We ran HISS on H_i–C_Si in beta-Si3N4 (total spin moment of 1 μB in the -2 charge state and 0 μB in the -3 charge state, with a metastable structure in the -2 charge state) (remark: one charge is never the lowest (negative U)) and found that its total mass-weighted distortion ΔQ (-2/-3) is 4.47 amu^½ Å and its maximum ionic displacement between the -2 and -3 charge states is 0.50 angstrom. When V_O at the 180° (010) DW in polar o-phase HfO2 (Pca2_1) (tetragonal mode in phase across the wall, in-register polar layers, +1 charge state, defect position (0.25, 0.75, 0.25) in nonpolar parent cell units, O site of coordination number 3, one defect every 53 Å² of wall) is calculated with HSE06 on r2SCAN+rVV10 geometries (remark: not checked against measurements; uncorrected for its images' field, which can attract the wall), the absolute domain-to-domain energy difference of the defect is 0.009 eV. When the polar Pca2₁ phase of HfO2 with 3.12 cat.% Al and 3.12 cat.% Nb (stress-free, one SQS (Hf30AlNbO64), homogeneous switching, polar layers become spacers and spacers become polar) is calculated with r2SCAN+rVV10 (remark: not checked against measurements), the energy barrier to polarisation reversal, ΔEb is 66.5 meV per formula unit, the ΔE between final and initial polarization states, E_final − E_initial, with dopants kept on their original sites is -1.9 meV per formula unit and the spontaneous polarisation along c, taken as half the switched charge is 51.9 μC/cm2. When the Ru_Ga defect in wurtzite GaN (N_defect = 1e20 cm^-3, charge state +1, free-carrier scattering omitted) is calculated with r2SCAN + T-matrix and Boltzmann transport (remark: this method missed its lab check on dopants that give free carriers; the defect's scattering is probably a little low), the mean inverse phonon lifetime at 1 THz from defect-induced force-constant changes alone is 0.020 ns⁻¹, the mean inverse phonon lifetime at 1.5 THz from defect-induced force-constant changes alone is 0.12 ns⁻¹, the mean inverse phonon lifetime at 2 THz from defect-induced force-constant changes alone is 0.46 ns⁻¹, the mean inverse phonon lifetime at 3 THz from defect-induced force-constant changes alone is 5.6 ns⁻¹, the mean inverse phonon lifetime at 4 THz from defect-induced force-constant changes alone is 56 ns⁻¹ and the mean inverse phonon lifetime at 6 THz from defect-induced force-constant changes alone is 29 ns⁻¹. When a C atom (in C7H6O; bonded to 3 C) of reacted benzaldehyde (turned into C8H9O (with CH3 from the slab, on Si)) on low-cristobalite SiO2 (101) facet carrying trimethylsilyloxy groups at 2.4/nm² and OH at 2.4/nm² (surface coverage 0.61 nm⁻²) is calculated with r2SCAN ΔSCF on r2SCAN+rVV10 geometries (remark: not checked against measurements; one of several forms of this termination; other products may be lower), the core-level C 1s binding-energy shift (relative to C bonded to 3 C in gaseous benzaldehyde) is -1.53 eV, the initial-state part of the C 1s shift (relative to C bonded to 3 C in gaseous benzaldehyde) is -0.57 eV and the final-state (screening) part of the C 1s shift (relative to C bonded to 3 C in gaseous benzaldehyde) is -0.96 eV. We ran RPBE//rev-vdW-DF2 on the reaction Al(CH3CH(CH2)CH3)2(iPr-amd)* → Al(CH3CH(CH2)CH3)(iPr-amd)* + CH3CH(CH2)CH3* on Al/Co-terminated CoAl(110) (iPr-amd: N,N'-diisopropylacetamidinate) (remark: further bonds break past the saddle) and found that its Ea,app (from the gas-phase reactant) is 1.97 eV. We ran optB88-vdW//rev-vdW-DF2 on Al(N(CH3)2)3Br → Al(N(CH3)2)3 + Br (all species adsorbed, Al3Ta(110), Al termination) (remark: this method puts whole depositions too far uphill) and found that its surface reaction energy ΔE, each adsorbate in its own cell is -0.36 eV. We ran r2SCAN+rVV10 on H_ad on free-standing ML 2H-WS2 (remark: not checked against measurements) and found that its binding energy of the free neutral atom to the sheet (positive if bound) is 0.46 eV. We ran HSE06 on the Pd_Si defect in diamond cubic Si (space group No. 227) (charge state +1, total spin 1/2, approximate point group C3v) and found that its net unpaired spin on all palladium atoms combined is 0.18 electrons and its net unpaired spin on all silicon atoms combined is 0.82 electrons. We ran HSE06 on r2SCAN geometries on the He interstitial at the (11-20) prismatic stacking fault in AlN (space group No. 186) (1/2[1-101] translation, in the 0 charge state) (remark: not checked against measurements) and found that its minimum segregation energy over the fault sites (E_seg < 0 when bound) is -1.067 eV. When slip by 1/2[1-10] on the (111) plane in CdTe (space group No. 216) (shuffle-set slip, in-plane biaxial strain of +2% (positive = tensile)) is calculated with LDA on r2SCAN geometries (remark: not checked against measurements), the unstable stacking energy, atoms relaxed laterally as well as along the fault normal is 441 mJ/m². We ran rev-vdW-DF2//r2SCAN+rVV10 on the reaction HfCpCl3 → C5H4Cl3Hf* + H* (by C-H scission; HfCpCl3 = trichloro(cyclopentadienyl)hafnium) at a full inhibitor layer of bis(dimethylamino)dimethylsilane (bound by SiMe2(NMe2)2 → SiC6H17N2* + ½ H2; 1.9 per nm²) on bare Ru(0001) (1.57 nm² cell) (remark: not checked against measurements; the inhibitors move aside, over an unknown barrier) and found that its ΔE‡ relative to the separated reactants is 0.83 eV, its barrier height measured from the adsorbed state is 1.35 eV, its transition-state energy difference between the inhibited and uninhibited surfaces (inhibited − uninhibited, each at its best site) is 2.81 eV and its energy change of reaction from isolated reactants to adsorbed products is -0.53 eV. We ran harmonic transition-state theory on r2SCAN+rVV10//rev-vdW-DF2 on the reaction Ru(acac)3* + H* → Ru(acac)2* + Hacac* on Ru/Si-terminated CsCl-type RuSi(110) (Hacac: acetylacetone (enol), acac: acetylacetonate) (remark: the same calculation in rev-vdW-DF2 missed its lab check on barriers; the path may rise further; only an estimate, as no saddle converged) and found that its lg(kf/s⁻¹) at 200 °C, site-normalised, unit coverages is -3.1, its lg(kf/s⁻¹) at 300 °C, site-normalised, unit coverages is -0.2, its lg(kf/s⁻¹) at 400 °C, site-normalised, unit coverages is 1.9 and its log10 of the reverse rate coefficient in s⁻¹ per surface site at 300 °C, for unit coverages of the reacting species is -11.1. When the saddle point of the gas-phase CH3CH2SH + c-(NHSiH2NHSiH2) → CH3CH2SSiH2NHSiH2NH2 reaction (singlet path; second reactant: a molecular model of a silazane ring of two Si; surface modeled: silicon nitride) is calculated with ωB97X-D3(BJ), the incipient Si–S bond distance is 2.55 angstrom and the Mayer's bond order for the nascent silicon-sulfur bond is 0.56. We ran HISS on the v_In defect in InGaZnO4 (space group No. 10) (with an ordered cation distribution, In sublattice site surrounded by 6 O at 2.19 Å on average, net spin moment 1 μB when the charge is 0 and 2 μB when it is -1, in a metastable geometry when it is 0) (remark: may be a broken-symmetry spin state; one charge is never the lowest (negative U); such values missed their lab check) and found that its Eem for electron capture at q = 0 (vertical, if radiative) is 1.33 eV and its optical ionization energy (vertical) for hole detrapping from charge 0 is 2.71 eV. We ran ωB97M-V//ωB97X-D3(BJ) on gaseous Cr(CO)5 (name: pentacarbonylchromium) (remark: far from the other functionals) and found that its vertical ionization potential is 7.93 eV. When InGaZnO4 (R3m) with Hf on 25% of the Zn sites (3.1×10²¹ cm⁻³) (crystal with Ga and Zn in separate layers, periodic array of neutral dopants, at the undoped r2SCAN lattice, no spin-orbit coupling) is calculated with r2SCAN (remark: the same calculation in HSE06 missed its lab check), the optical m* for n-type carriers is 0.816 m0 and the unscreened free-carrier plasma energy is 3.22 eV. When Ir6 adsorbed on single-layer 1T-PtSe2 (most stable structure located, not reacted with the substrate) is calculated with rev-vdW-DF2 (remark: the same calculation in r2SCAN+rVV10 missed its lab check; rests on an intact structure that is metastable against reacting with the surface; the program warned about an electronic state), the Eb/n relative to isolated adatoms (positive = attractive) is 1.86 eV, the dissociation energy for loss of one atom as an isolated adatom is 2.23 eV, the formation energy per atom with respect to bulk metal is 2.53 eV, the mean adsorption energy per atom relative to free atoms (positive = exothermic) is 5.17 eV and the energy to split into supported clusters of 3 and 3 atoms is 3.94 eV. When an O atom (bonded to 3 In and 1 Ga; 3.94 Å from the defect) at an O vacancy holding one H (charge -1; as H on metal; the missing O was bonded to 2 In and 1 Ga; nearest metals In at 1.4 Å, In at 1.9 Å, Ga at 2.2 Å, In at 3.4 Å and In at 3.4 Å) in amorphous In-Ga mixed oxide with a molar In-to-Ga ratio of 2:1 is calculated with r2SCAN (remark: not checked against measurements; a learned potential made the glass; metals trap two of the electrons, and in HSE06 such forms are almost never as stable as charge +1; without the cell's charged background, about 0.2 eV higher per unit of positive charge; with the core hole its sign may differ), the ΔEB(O 1s, initial state) with respect to the pristine-film O average is 0.41 eV and the ΔEB(O 1s, initial state) with respect to the same site in the defect-free cell is -0.04 eV. We ran HSE06 on the Ru_Ge defect in α-Ge (most stable geometry for each charge state) and found that its lowest diagonal component of the elastic dipole tensor in its principal axes, for charge state -1 and a Fermi level at the valence band edge (positive if it swells the crystal) is -4.2 eV, its intermediate principal value of the elastic dipole tensor (positive = expansive) for charge state -1, Fermi level at the VBM is -3.4 eV and its P1 in the -1 charge state for EF = Ev (elastic dipole principal values ordered P1 ≥ P2 ≥ P3, positive for dilatation of the crystal) is 3.4 eV. We ran CCSD(T)//ωB97X-D3(BJ) on the polar dissociation of an isolated BI2 molecule to BI⁺ and I⁻ by electron impact (remark: not checked against measurements) and found that its thermodynamic threshold energy at 0 K is 8.29 eV. We ran LAK on W2NiB2 (space group No. 71) (r²SCAN geometry, a < b < c setting) and found that its resistivity–mean free path product for transport along a, constant-λ approximation is 17.9 ×10⁻¹⁶ Ω m², its (ρ₀λ)_b, constant mean free path is 17.8 ×10⁻¹⁶ Ω m², its ρ₀λ product along c (constant mean free path approximation) is 18.3 ×10⁻¹⁶ Ω m² and its ρ0λ from the directionally averaged conductivity in the constant-mean-free-path approximation is 18.0 ×10⁻¹⁶ Ω m². We ran HSE06 on CsAuCl3 (space group No. 221) (r2SCAN-relaxed structure) (remark: without dispersion, so weakly bound layers or chains may lie too far apart) and found that its mean Fermi velocity vF is 10.0 ×10⁵ m/s. We ran ωB97M-V//ωB97X-D3(BJ) on the ionizing electron–AlH2(CF3) collision producing AlH2 + CF3⁺ + 2e in the gas phase (remark: not checked against measurements) and found that its thermodynamic threshold energy at 0 K is 12.43 eV.